Computed values

Within PBEsol, Hg3 S2 Se1(010) surface (#9) (19.0 Å thin film) is found to have a surface energy σ of 0.22 J/m2.
Pt3 Rh1(110) surface (#123) (7.8 Å thin film) was studied in MACE-MPA-0 (machine-learned potential), where its surface energy σ equals 2.04 J/m2.
Co1 Ge2 Ru1 Y1(100) surface (#119) (8.1 Å thin film) was studied in HSE06 (remark: doubtful: it includes the strain energy of another functional's geometry), where its surface energy σ equals 2.07 J/m2.
Within HSE06, C1 Ge2(110) surface (#141) (3.7 Å thin film) (remark: doubtful: it includes the strain energy of another functional's geometry) is found to have a surface energy σ of 1.64 J/m2.
Within SevenNet-0 (machine-learned potential), ordered In1.5Al0.5O3(11-20) surface (#187) (6.8 Å thin film) is found to have a surface energy σ of 0.84 J/m2.
The (11-20) surface of TiMoC (R3m) (7.5 Å film) was studied in LDA (remark: doubtful: it includes the strain energy of another functional's geometry), where its surface energy σ equals 3.42 J/m2.
Ge2 Ir1 Ti2(100) surface (#128) (6.4 Å thin film) was studied in HSE06 (remark: doubtful: it includes the strain energy of another functional's geometry), where its surface energy σ equals 1.59 J/m2.
Within r2SCAN, Al1 Ti3 Zn1(110) surface (#63) (7.6 Å thin film) is found to have a surface energy σ of 2.05 J/m2.
The (010) surface of PdAu6In2 (C2/m) (4.1 Å film) was studied in HSE06 (remark: doubtful: it includes the strain energy of another functional's geometry), where its surface energy σ equals 0.93 J/m2.
Within PET-MAD-S 1.6 (machine-learned potential), Mo3 Ta5(010) surface (#12) (4.8 Å thin film) is found to have a surface energy σ of 3.30 J/m2.
Within r2SCAN, Co4 Pt3(100) surface (#139) (4.0 Å thin film) is found to have a surface energy σ of 2.14 J/m2.
Within PBEsol, As2 Cu4 Y1(001) surface (#136) (9.7 Å thin film) is found to have a surface energy σ of 1.24 J/m2.
Mn1 Ti1 W2(110) surface (#216) (6.5 Å thin film) was studied in BLYP (remark: doubtful: it includes the strain energy of another functional's geometry), where its surface energy σ equals 2.30 J/m2.
Within PET-OMAD-S (machine-learned potential), Ba1 Ca2 Mg1(110) surface (#123) (11.1 Å thin film) is found to have a surface energy σ of 0.37 J/m2.
Within HSE06, Al1 Mo2 Ti3(110) surface (#123) (9.1 Å thin film) (remark: doubtful: it includes the strain energy of another functional's geometry) is found to have a surface energy σ of 2.30 J/m2.
Within PBEsol, the (11-20) surface of Ce2O2S (P-3m1) (3.9 Å film) is found to have a surface energy σ of 1.03 J/m2.
The (11-20) surface of CoNi2InSb (P-6m2) (4.1 Å film) was studied in SevenNet-0 (machine-learned potential), where its surface energy σ equals 0.98 J/m2.
Within PET-OMat-S (machine-learned potential), the (11-20) surface of Ti3TaGa2C2 (P3m1) (4.6 Å film) is found to have a surface energy σ of 2.36 J/m2.
Cd2 Hg1 Te3(010) surface (#9) (20.7 Å thin film) was studied in r2SCAN, where its surface energy σ equals 0.21 J/m2.
The (10-11) surface of HfTi6Sn4 (R-3m) (4.8 Å film) was studied in PET-OMat-S (machine-learned potential), where its surface energy σ equals 1.36 J/m2.
The (100) surface of BeAg2SnS4 (I-4) (8.4 Å film) was studied in HSE06, where its surface energy σ equals 0.74 J/m2.
Within PBEsol, Mg3 Pd1 Zn1(001) surface (#12) (11.3 Å thin film) is found to have a surface energy σ of 1.12 J/m2.
Within PBEsol, Mg1 Sr5(10-10) surface (#189) (12.1 Å thin film) is found to have a surface energy σ of 0.43 J/m2.
Within PBEsol, Cu3 Ga2 Mg1(10-10) surface (#194) (7.2 Å thin film) is found to have a surface energy σ of 1.42 J/m2.
Within HSE06, Al5 As1 P1 Sb3(11-20) surface (#160) (4.2 Å thin film) is found to have a surface energy σ of 0.51 J/m2.
C4 Ta2 W1 Zr1(100) surface (#119) (11.2 Å thin film) was studied in PET-MAD-S 1.6 (machine-learned potential), where its surface energy σ equals 1.30 J/m2.
Within GAM, Cu5 Pt4(001) surface (#139) (5.7 Å thin film) (remark: doubtful: it includes the strain energy of another functional's geometry) is found to have a surface energy σ of 1.59 J/m2.
Al1 Hf6 N1(11-20) surface (#148) (4.1 Å thin film) was studied in PBEsol, where its surface energy σ equals 2.12 J/m2.
Sc2 Se3(010) surface (#11) (7.6 Å thin film) was studied in HSE06, where its surface energy σ equals 0.62 J/m2.
Within HSE06, Sc1 Te1 Zr1(001) surface (#129) (7.9 Å thin film) (remark: doubtful: it includes the strain energy of another functional's geometry) is found to have a surface energy σ of 1.17 J/m2.
Within HSE06, Ti1 Zn1 Zr4(010) surface (#65) (12.9 Å thin film) (remark: doubtful: it includes the strain energy of another functional's geometry) is found to have a surface energy σ of 1.74 J/m2.
C4 Hf1 Nb5(100) surface (#12) (19.9 Å thin film) was studied in mBEEF (remark: doubtful: it includes the strain energy of another functional's geometry), where its surface energy σ equals 2.12 J/m2.